Simulation summary

Crystal; Symmetry; Theory; Computed least direct gap [eV]
Hg₇InS₆Cl₅; P1̄, no. 2; PBE0; 3.26